First-principles data

1T-niobium ditelluride (P$\bar{3}$m1) / r²SCAN+SOC / near-Fermi-level density of states (DOS, window half-width ≈ 0.2 eV): 0.690 states/eV per atom